Computed values

Compound & Space group & Case & Functional & Remark & Result & experimental value \\
\hline
MgCdZn2S4 & I-42m & temperature: 300, grain: 20 & Boltzmann equation in PET-MAD, on a structure that the potential relaxed and DFT didn't & - & directionally averaged lattice contribution to the thermal conductivity at 300 K (MLFF + BTE) 11.38 W/m-K; lattice contribution to the thermal conductivity at 300 K, maximum over all directions (Boltzmann transport, machine-learnt potential) 11.79 W/m-K; smallest principal value of the MLIP-based BTE lattice thermal conductivity tensor at 300 K 10.54 W/m-K; MLIP-based Boltzmann-transport lattice thermal conductivity anisotropy (highest/lowest direction) at 300 K 1.12; average isotopically pure lattice thermal conductivity at 300 K (BTE, machine-learning potential) 11.86 W/m-K; MLIP-predicted mean relative line width of the phonon modes at 300 K from the Peierls-Boltzmann equation 1.30 % & - \\
rhombohedral strontium metasilicate (SrSiO3) & R-3m & temperature: 300 & Boltzmann equation in PET-MAD, on a structure that the potential relaxed and DFT didn't & - & directionally averaged lattice contribution to the thermal conductivity at 300 K (MLFF + BTE) 6.28 W/m-K; lattice contribution to the thermal conductivity at 300 K, maximum over all directions (Boltzmann transport, machine-learnt potential) 6.99 W/m-K; smallest principal value of the MLIP-based BTE lattice thermal conductivity tensor at 300 K 5.93 W/m-K; MLIP-based Boltzmann-transport lattice thermal conductivity anisotropy (highest/lowest direction) at 300 K 1.18; average isotopically pure lattice thermal conductivity at 300 K (BTE, machine-learning potential) 6.32 W/m-K; MLIP-predicted mean relative line width of the phonon modes at 300 K from the Peierls-Boltzmann equation 2.04 % & - \\
cubic zinc sulfide (ZnS) & F-43m & temperature: 300, grain: 20 & Boltzmann equation in PET-MAD, on a structure that the potential relaxed and DFT didn't & - & directionally averaged lattice contribution to the thermal conductivity at 300 K (MLFF + BTE) 44.39 W/m-K; lattice contribution to the thermal conductivity at 300 K, maximum over all directions (Boltzmann transport, machine-learnt potential) 44.39 W/m-K; smallest principal value of the MLIP-based BTE lattice thermal conductivity tensor at 300 K 44.39 W/m-K; MLIP-based Boltzmann-transport lattice thermal conductivity anisotropy (highest/lowest direction) at 300 K 1.00; average isotopically pure lattice thermal conductivity at 300 K (BTE, machine-learning potential) 50.77 W/m-K; MLIP-predicted mean relative line width of the phonon modes at 300 K from the Peierls-Boltzmann equation 1.83 % & thermal conductivity 27 W/(m K) (cubic, single crystal, undoped) \\
orthorhombic CZTSe (Cu2ZnSnSe4) & Pmn21 & temperature: 300 & Boltzmann equation in PET-MAD, on a structure that the potential relaxed and DFT didn't & - & directionally averaged lattice contribution to the thermal conductivity at 300 K (MLFF + BTE) 4.63 W/m-K; lattice contribution to the thermal conductivity at 300 K, maximum over all directions (Boltzmann transport, machine-learnt potential) 4.84 W/m-K; smallest principal value of the MLIP-based BTE lattice thermal conductivity tensor at 300 K 4.34 W/m-K; MLIP-based Boltzmann-transport lattice thermal conductivity anisotropy (highest/lowest direction) at 300 K 1.12; average isotopically pure lattice thermal conductivity at 300 K (BTE, machine-learning potential) 4.68 W/m-K; MLIP-predicted mean relative line width of the phonon modes at 300 K from the Peierls-Boltzmann equation 2.90 % & Cu2ZnSnSe4 (I-4): thermal conductivity 3.2 W/(m K) \\
orthorhombic Y2GaSe & Cmcm & temperature: 300, grain: 20 & Boltzmann equation in PET-MAD, on a structure that the potential relaxed and DFT didn't & without scattering by electrons; metallic, and in good metals electrons carry most of the heat; the lattice part leaves out scattering by electrons, so may be too high & directionally averaged lattice contribution to the thermal conductivity at 300 K (MLFF + BTE) 8.70 W/m-K; lattice contribution to the thermal conductivity at 300 K, maximum over all directions (Boltzmann transport, machine-learnt potential) 10.96 W/m-K; smallest principal value of the MLIP-based BTE lattice thermal conductivity tensor at 300 K 4.21 W/m-K; MLIP-based Boltzmann-transport lattice thermal conductivity anisotropy (highest/lowest direction) at 300 K 2.60; average isotopically pure lattice thermal conductivity at 300 K (BTE, machine-learning potential) 8.91 W/m-K; κ_ph(300 K) along a from Boltzmann transport with a machine-learned force field 10.91 W/m-K & - \\
Cd2Sn2Bi3P & C2 & temperature: 300 & Boltzmann equation in PET-MAD, on a structure that the potential relaxed and DFT didn't & without scattering by electrons; metallic, and in good metals electrons carry most of the heat; the lattice part leaves out scattering by electrons, so may be too high & directionally averaged lattice contribution to the thermal conductivity at 300 K (MLFF + BTE) 1.73 W/m-K; lattice contribution to the thermal conductivity at 300 K, maximum over all directions (Boltzmann transport, machine-learnt potential) 1.82 W/m-K; smallest principal value of the MLIP-based BTE lattice thermal conductivity tensor at 300 K 1.57 W/m-K; MLIP-based Boltzmann-transport lattice thermal conductivity anisotropy (highest/lowest direction) at 300 K 1.16; average isotopically pure lattice thermal conductivity at 300 K (BTE, machine-learning potential) 1.74 W/m-K; κ_ph(300 K) along a from Boltzmann transport with a machine-learned force field 1.79 W/m-K & - \\
alpha-MnMoO4-type chromium vanadate & - & temperature: 300 & Boltzmann equation in PET-OMat, on a structure that the potential relaxed and DFT didn't & without scattering by spins & directionally averaged lattice contribution to the thermal conductivity at 300 K (MLFF + BTE) 7.47 W/m-K; lattice contribution to the thermal conductivity at 300 K, maximum over all directions (Boltzmann transport, machine-learnt potential) 7.87 W/m-K; smallest principal value of the MLIP-based BTE lattice thermal conductivity tensor at 300 K 6.97 W/m-K; MLIP-based Boltzmann-transport lattice thermal conductivity anisotropy (highest/lowest direction) at 300 K 1.13; average isotopically pure lattice thermal conductivity at 300 K (BTE, machine-learning potential) 7.49 W/m-K; κ_ph(300 K) along a from Boltzmann transport with a machine-learned force field 7.59 W/m-K & - \\
tetragonal gallium arsenate (GaAsO4) & I41md & temperature: 300 & Boltzmann equation in PET-MAD, on a structure that the potential relaxed and DFT didn't & - & directionally averaged lattice contribution to the thermal conductivity at 300 K (MLFF + BTE) 15.19 W/m-K; lattice contribution to the thermal conductivity at 300 K, maximum over all directions (Boltzmann transport, machine-learnt potential) 21.38 W/m-K; smallest principal value of the MLIP-based BTE lattice thermal conductivity tensor at 300 K 12.10 W/m-K; MLIP-based Boltzmann-transport lattice thermal conductivity anisotropy (highest/lowest direction) at 300 K 1.77; average isotopically pure lattice thermal conductivity at 300 K (BTE, machine-learning potential) 15.28 W/m-K; MLIP-predicted mean relative line width of the phonon modes at 300 K from the Peierls-Boltzmann equation 1.52 % & - \\